{"formula": "2-atom W cluster on α-cristobalite SiO₂(101) at 4.9 F nm⁻²", "case": "lowest form found, unreacted with the surface", "xc": "rev-vdW-DF2", "remark": "the same calculation in r2SCAN+rVV10 missed its lab check; rests on an intact structure that is metastable against reacting with the surface; the flat form isn't level", "energy gain per atom on clustering of isolated adatoms (positive if clustering is favourable) [eV]": 2.89, "dissociation energy for loss of one atom as an isolated adatom [eV]": 5.77, "energy per atom relative to the bulk metal [eV]": 5.62, "per-atom atomization energy of the supported cluster, to free atoms and the bare surface [eV]": 3.11}
{"formula": "adsorbed Sb cluster of size n = 6 on Ru(0001)", "case": "lowest form found, unreacted with the surface", "xc": "RPBE", "remark": "the same calculation in r2SCAN+rVV10 missed its lab check; a larger cell may hold a lower, longer shape", "energy gain per atom on clustering of isolated adatoms (positive if clustering is favourable) [eV]": -0.06, "dissociation energy for loss of one atom as an isolated adatom [eV]": -0.26, "per-atom atomization energy of the supported cluster, to free atoms and the bare surface [eV]": 3.87, "splitting energy into 4-atom + 2-atom adsorbed clusters [eV]": -0.41, "splitting energy into 3-atom + 3-atom adsorbed clusters [eV]": -0.55}
{"formula": "adsorbed Al cluster of size n = 3 on Ti(0001)", "case": "lowest form found, unreacted with the surface", "xc": "RPBE", "remark": "the same calculation in r2SCAN+rVV10 missed its lab check; the slab's magnetism may be an artefact", "energy gain per atom on clustering of isolated adatoms (positive if clustering is favourable) [eV]": 0.18, "dissociation energy for loss of one atom as an isolated adatom [eV]": 0.36, "energy per atom relative to the bulk metal [eV]": -0.28, "per-atom atomization energy of the supported cluster, to free atoms and the bare surface [eV]": 3.43}
{"formula": "a 3-atom Co cluster on bare tetragonal W2N(001), of the β-Mo2N type", "case": "lowest form found, including any reaction with the surface", "xc": "r2SCAN+rVV10", "remark": "this method missed its lab check; it reacts with the surface, and a lower structure may well be missing; the slab's magnetism may be an artefact; its magnetic state differs between methods; the surface is metastable, as it has a lower form", "energy gain per atom on clustering of isolated adatoms (positive if clustering is favourable) [eV]": 0.09, "per-atom atomization energy of the supported cluster, to free atoms and the bare surface [eV]": 5.14}
{"formula": "Ir_2/ZrN(100) (clean surface)", "case": "lowest form found, unreacted with the surface", "xc": "GGA-PBEsol", "remark": "the same calculation in r2SCAN+rVV10 missed its lab check", "energy gain per atom on clustering of isolated adatoms (positive if clustering is favourable) [eV]": 0.47, "dissociation energy for loss of one atom as an isolated adatom [eV]": 0.95, "energy per atom relative to the bulk metal [eV]": 1.72, "per-atom atomization energy of the supported cluster, to free atoms and the bare surface [eV]": 6.66}
{"formula": "a 4-atom Sn cluster on Si(111), with one H on each top Si atom", "case": "lowest form found, unreacted with the surface", "xc": "rev-vdW-DF2", "remark": "the same calculation in r2SCAN+rVV10 missed its lab check; rests on an intact structure that is metastable against reacting with the surface; the flat form isn't level", "energy gain per atom on clustering of isolated adatoms (positive if clustering is favourable) [eV]": 1.64, "dissociation energy for loss of one atom as an isolated adatom [eV]": 2.54, "splitting energy into 2-atom + 2-atom adsorbed clusters [eV]": 3.03}
{"formula": "2-atom Ru nanocluster on the hydroxylated α-Al₂O₃(0001) surface carrying 15.3 bridging OH per nm²", "case": "lowest form found, unreacted with the surface", "xc": "HSE06+D3(BJ)//r2SCAN+rVV10", "remark": "the same calculation in r2SCAN+rVV10 missed its lab check; rests on an intact structure that is metastable against reacting with the surface", "energy gain per atom on clustering of isolated adatoms (positive if clustering is favourable) [eV]": 1.04, "dissociation energy for loss of one atom as an isolated adatom [eV]": 2.07}
{"formula": "4-atom Ti nanocluster on a single-layer 1T-HfS₂ nanosheet", "case": "lowest form found, unreacted with the surface", "xc": "GGA-PBEsol", "remark": "the same calculation in r2SCAN+rVV10 missed its lab check", "energy gain per atom on clustering of isolated adatoms (positive if clustering is favourable) [eV]": -0.30, "dissociation energy for loss of one atom as an isolated adatom [eV]": -1.04, "energy per atom relative to the bulk metal [eV]": 0.79, "per-atom atomization energy of the supported cluster, to free atoms and the bare surface [eV]": 5.03, "splitting energy into 2-atom + 2-atom adsorbed clusters [eV]": -0.90}
{"formula": "Co cluster of 4 atoms on θ-TaN(0001) with the next N layer fully replaced by NH", "case": "lowest form found, unreacted with the surface", "xc": "GGA-PBEsol", "remark": "the same calculation in r2SCAN+rVV10 missed its lab check; an idealized termination", "energy gain per atom on clustering of isolated adatoms (positive if clustering is favourable) [eV]": 0.34, "dissociation energy for loss of one atom as an isolated adatom [eV]": -0.75, "energy per atom relative to the bulk metal [eV]": 1.88, "per-atom atomization energy of the supported cluster, to free atoms and the bare surface [eV]": 3.95}
{"formula": "a 6-atom Ni cluster on bare TiN(100)", "case": "lowest form found, unreacted with the surface", "xc": "RPBE", "remark": "the same calculation in r2SCAN+rVV10 missed its lab check", "energy gain per atom on clustering of isolated adatoms (positive if clustering is favourable) [eV]": 0.98, "dissociation energy for loss of one atom as an isolated adatom [eV]": 1.03, "energy per atom relative to the bulk metal [eV]": 0.96, "per-atom atomization energy of the supported cluster, to free atoms and the bare surface [eV]": 3.17, "splitting energy into 4-atom + 2-atom adsorbed clusters [eV]": 1.51, "splitting energy into 3-atom + 3-atom adsorbed clusters [eV]": 2.00}
{"formula": "adsorbed Re cluster of size n = 5 on W(110)", "case": "lowest form found, unreacted with the surface", "xc": "r2SCAN+rVV10", "remark": "this method missed its lab check", "energy gain per atom on clustering of isolated adatoms (positive if clustering is favourable) [eV]": 0.18, "dissociation energy for loss of one atom as an isolated adatom [eV]": 0.30, "energy per atom relative to the bulk metal [eV]": 0.83, "per-atom atomization energy of the supported cluster, to free atoms and the bare surface [eV]": 7.13, "splitting energy into 3-atom + 2-atom adsorbed clusters [eV]": 0.87}
{"formula": "supported Fe_4 cluster on a single layer of WSe₂", "case": "lowest form found, unreacted with the surface", "xc": "rev-vdW-DF2", "remark": "the same calculation in r2SCAN+rVV10 missed its lab check", "energy gain per atom on clustering of isolated adatoms (positive if clustering is favourable) [eV]": 1.16, "dissociation energy for loss of one atom as an isolated adatom [eV]": 2.03, "energy per atom relative to the bulk metal [eV]": 2.33, "per-atom atomization energy of the supported cluster, to free atoms and the bare surface [eV]": 2.70}
{"formula": "a 2-atom Ru cluster on bare Ge(100), with buckled dimers (p(2×2))", "case": "lowest form found, including any reaction with the surface", "xc": "rev-vdW-DF2", "remark": "the same calculation in r2SCAN+rVV10 missed its lab check; an atom lies within the surface; includes the cost of raising sunken adatoms to the surface; it reacts with the surface, and a lower structure may well be missing", "energy gain per atom on clustering of isolated adatoms (positive if clustering is favourable) [eV]": 0.93}
{"formula": "supported Mo_4 cluster on a single layer of MoSe₂", "case": "lowest form found, unreacted with the surface", "xc": "HSE06+D3(BJ)//r2SCAN+rVV10", "remark": "the same calculation in r2SCAN+rVV10 missed its lab check; rests on an intact structure that is metastable against reacting with the surface; the program warned about an electronic state", "energy gain per atom on clustering of isolated adatoms (positive if clustering is favourable) [eV]": 1.44, "per-atom atomization energy of the supported cluster, to free atoms and the bare surface [eV]": 2.70, "splitting energy into 2-atom + 2-atom adsorbed clusters [eV]": 2.34}
{"formula": "Al_4/MgO(100) (clean surface)", "case": "lowest form found, unreacted with the surface", "xc": "r2SCAN+rVV10", "remark": "this method missed its lab check", "energy gain per atom on clustering of isolated adatoms (positive if clustering is favourable) [eV]": 1.16, "dissociation energy for loss of one atom as an isolated adatom [eV]": 2.14, "energy per atom relative to the bulk metal [eV]": 1.11, "per-atom atomization energy of the supported cluster, to free atoms and the bare surface [eV]": 2.63, "splitting energy into 2-atom + 2-atom adsorbed clusters [eV]": 2.00}
{"formula": "supported W_5 cluster on a single layer of MoTe₂", "case": "lowest form found, unreacted with the surface", "xc": "rev-vdW-DF2", "remark": "the same calculation in r2SCAN+rVV10 missed its lab check; an atom lies within the surface; includes the cost of raising sunken adatoms to the surface; rests on an intact structure that is metastable against reacting with the surface", "energy gain per atom on clustering of isolated adatoms (positive if clustering is favourable) [eV]": -0.02, "dissociation energy for loss of one atom as an isolated adatom [eV]": 1.10}
{"formula": "Pd_2/AlN(101̄0) (clean surface)", "case": "lowest form found, unreacted with the surface", "xc": "rev-vdW-DF2", "remark": "the same calculation in r2SCAN+rVV10 missed its lab check", "energy gain per atom on clustering of isolated adatoms (positive if clustering is favourable) [eV]": 0.17, "dissociation energy for loss of one atom as an isolated adatom [eV]": 0.34, "energy per atom relative to the bulk metal [eV]": 1.02, "per-atom atomization energy of the supported cluster, to free atoms and the bare surface [eV]": 3.00}
{"formula": "a 5-atom In cluster on Al(111)", "case": "lowest form found, unreacted with the surface", "xc": "RPBE", "remark": "the same calculation in r2SCAN+rVV10 missed its lab check", "energy gain per atom on clustering of isolated adatoms (positive if clustering is favourable) [eV]": 0.12, "per-atom atomization energy of the supported cluster, to free atoms and the bare surface [eV]": 2.04, "splitting energy into 3-atom + 2-atom adsorbed clusters [eV]": 0.23}
{"formula": "supported Cu_3 cluster on a single layer of MoS₂", "case": "lowest form found, unreacted with the surface", "xc": "r2SCAN+rVV10", "remark": "this method missed its lab check", "energy gain per atom on clustering of isolated adatoms (positive if clustering is favourable) [eV]": 0.47, "dissociation energy for loss of one atom as an isolated adatom [eV]": 0.92, "energy per atom relative to the bulk metal [eV]": 1.88, "per-atom atomization energy of the supported cluster, to free atoms and the bare surface [eV]": 2.25}
{"formula": "Au_6/GaN(101̄0) (clean surface)", "case": "lowest form found, unreacted with the surface", "xc": "rev-vdW-DF2", "remark": "the same calculation in r2SCAN+rVV10 missed its lab check; a larger cell may hold a lower, longer shape", "energy gain per atom on clustering of isolated adatoms (positive if clustering is favourable) [eV]": 0.80, "dissociation energy for loss of one atom as an isolated adatom [eV]": 0.98, "energy per atom relative to the bulk metal [eV]": 0.57, "per-atom atomization energy of the supported cluster, to free atoms and the bare surface [eV]": 2.80, "splitting energy into 4-atom + 2-atom adsorbed clusters [eV]": 0.55, "splitting energy into 3-atom + 3-atom adsorbed clusters [eV]": 1.10}
{"formula": "3-atom Rh cluster on bare NiSi(010), in the setting Pnma, whose b is the shortest axis", "case": "lowest form found, including any reaction with the surface", "xc": "r2SCAN+rVV10", "remark": "this method missed its lab check; may include a change of the surface itself; it reacts with the surface, and a lower structure may well be missing; the thin slab distorts; the surface is metastable, as it has a lower form", "energy gain per atom on clustering of isolated adatoms (positive if clustering is favourable) [eV]": -0.04, "energy per atom relative to the bulk metal [eV]": -1.02, "per-atom atomization energy of the supported cluster, to free atoms and the bare surface [eV]": 6.81}
{"formula": "a 2-atom Co cluster on monolayer WS2", "case": "lowest form found, unreacted with the surface", "xc": "GGA-PBEsol", "remark": "the same calculation in r2SCAN+rVV10 missed its lab check; rests on an intact structure that is metastable against reacting with the surface", "energy gain per atom on clustering of isolated adatoms (positive if clustering is favourable) [eV]": 0.30, "dissociation energy for loss of one atom as an isolated adatom [eV]": 0.61, "energy per atom relative to the bulk metal [eV]": 2.35, "per-atom atomization energy of the supported cluster, to free atoms and the bare surface [eV]": 3.47}
{"formula": "clean m-HfO₂(1̄11) surface with an adsorbed Zn_6 cluster", "case": "lowest form found, unreacted with the surface", "xc": "GGA-PBEsol", "remark": "the same calculation in r2SCAN+rVV10 missed its lab check", "energy gain per atom on clustering of isolated adatoms (positive if clustering is favourable) [eV]": 0.38, "dissociation energy for loss of one atom as an isolated adatom [eV]": 0.60, "energy per atom relative to the bulk metal [eV]": 0.83, "per-atom atomization energy of the supported cluster, to free atoms and the bare surface [eV]": 0.75, "splitting energy into 4-atom + 2-atom adsorbed clusters [eV]": 0.90, "splitting energy into 3-atom + 3-atom adsorbed clusters [eV]": 0.69}
{"formula": "a 2-atom Nb cluster on monolayer h-BN", "case": "lowest form found, unreacted with the surface", "xc": "HSE06+D3(BJ)//r2SCAN+rVV10", "remark": "the same calculation in r2SCAN+rVV10 missed its lab check", "energy gain per atom on clustering of isolated adatoms (positive if clustering is favourable) [eV]": 1.53, "dissociation energy for loss of one atom as an isolated adatom [eV]": 3.05, "per-atom atomization energy of the supported cluster, to free atoms and the bare surface [eV]": 2.44}
{"formula": "Cu_4 cluster adsorbed on Cu(100)", "case": "lowest form found, unreacted with the surface", "xc": "RPBE", "remark": "the same calculation in r2SCAN+rVV10 missed its lab check; a larger cell may hold a lower, longer shape", "energy gain per atom on clustering of isolated adatoms (positive if clustering is favourable) [eV]": 0.26, "dissociation energy for loss of one atom as an isolated adatom [eV]": 0.40, "energy per atom relative to the bulk metal [eV]": 0.29, "per-atom atomization energy of the supported cluster, to free atoms and the bare surface [eV]": 2.75, "splitting energy into 2-atom + 2-atom adsorbed clusters [eV]": 0.47}
{"formula": "a 4-atom Mo cluster on bare C54-TiSi2(001)", "case": "lowest form found, unreacted with the surface", "xc": "RPBE", "remark": "the same calculation in r2SCAN+rVV10 missed its lab check; rests on an intact structure that is metastable against reacting with the surface; the thin slab distorts; the surface is metastable, as it has a lower form", "energy gain per atom on clustering of isolated adatoms (positive if clustering is favourable) [eV]": 0.78, "dissociation energy for loss of one atom as an isolated adatom [eV]": 1.54, "energy per atom relative to the bulk metal [eV]": 1.06, "per-atom atomization energy of the supported cluster, to free atoms and the bare surface [eV]": 4.59, "splitting energy into 2-atom + 2-atom adsorbed clusters [eV]": 1.72}
{"formula": "a 2-atom Cu cluster on 4H-SiC(0001), with one H on each top Si atom", "case": "lowest form found, unreacted with the surface", "xc": "HSE06+D3(BJ)//r2SCAN+rVV10", "remark": "the same calculation in r2SCAN+rVV10 missed its lab check; rests on an intact structure that is metastable against reacting with the surface", "energy gain per atom on clustering of isolated adatoms (positive if clustering is favourable) [eV]": 0.92, "dissociation energy for loss of one atom as an isolated adatom [eV]": 1.85, "per-atom atomization energy of the supported cluster, to free atoms and the bare surface [eV]": 1.38}
{"formula": "Ag_4/InP(110) (clean surface)", "case": "lowest form found, unreacted with the surface", "xc": "r2SCAN+rVV10", "remark": "this method missed its lab check; an atom lies within the surface", "energy gain per atom on clustering of isolated adatoms (positive if clustering is favourable) [eV]": 0.54, "dissociation energy for loss of one atom as an isolated adatom [eV]": 0.90, "energy per atom relative to the bulk metal [eV]": 0.68, "per-atom atomization energy of the supported cluster, to free atoms and the bare surface [eV]": 2.49, "splitting energy into 2-atom + 2-atom adsorbed clusters [eV]": 0.10}
{"formula": "adsorbed Co cluster of size n = 2 on Ir(111)", "case": "lowest form found, unreacted with the surface", "xc": "r2SCAN+rVV10", "remark": "this method missed its lab check", "energy gain per atom on clustering of isolated adatoms (positive if clustering is favourable) [eV]": 0.04, "dissociation energy for loss of one atom as an isolated adatom [eV]": 0.09, "per-atom atomization energy of the supported cluster, to free atoms and the bare surface [eV]": 4.12}
{"formula": "cluster of 2 Sn atoms on the clean β-Mo₂N(001) surface", "case": "lowest form found, unreacted with the surface", "xc": "GGA-PBEsol", "remark": "the same calculation in r2SCAN+rVV10 missed its lab check", "energy gain per atom on clustering of isolated adatoms (positive if clustering is favourable) [eV]": -0.33, "dissociation energy for loss of one atom as an isolated adatom [eV]": -0.66}
{"formula": "a 3-atom Mo cluster on Ag(111)", "case": "lowest form found, unreacted with the surface", "xc": "RPBE", "remark": "the same calculation in r2SCAN+rVV10 missed its lab check", "energy gain per atom on clustering of isolated adatoms (positive if clustering is favourable) [eV]": 1.69, "dissociation energy for loss of one atom as an isolated adatom [eV]": 2.19, "energy per atom relative to the bulk metal [eV]": 2.52, "per-atom atomization energy of the supported cluster, to free atoms and the bare surface [eV]": 3.13}
{"formula": "Ag_3/NiAl(110) (clean surface)", "case": "lowest form found, unreacted with the surface", "xc": "r2SCAN+rVV10", "remark": "this method missed its lab check", "energy gain per atom on clustering of isolated adatoms (positive if clustering is favourable) [eV]": 0.07, "dissociation energy for loss of one atom as an isolated adatom [eV]": 0.11, "energy per atom relative to the bulk metal [eV]": 0.26, "per-atom atomization energy of the supported cluster, to free atoms and the bare surface [eV]": 2.91}